r2SCAN+D3(BJ) predicts that Y2H2SeS3 (Pm) (+1.5% uniaxial strain along [010]) has a largest Se–ligand distance in the first coordination shell of 2.895 Å and a mean transverse normal strain of -0.273 %.
r²SCAN gives Ag3AsSe4 (P-43m, no. 215) (-2.4% biaxial strain in (111), no Poisson relaxation) (remark: without LO-TO splitting) an ω_max(Γ) of 247 cm⁻¹.
SCAN predicts that Hf2ZnGa (P4/mmm) (remark: doubtful: it includes the strain energy of another functional's geometry) has a ΔEf of -0.36 eV/atom.
DD-RSH-CAM gives NaBO2 (Cmc21, no. 36) (under uniaxial strain of +3% in the [010] direction, other dimensions fixed) a theoretical minimum direct band gap of 9.391 eV.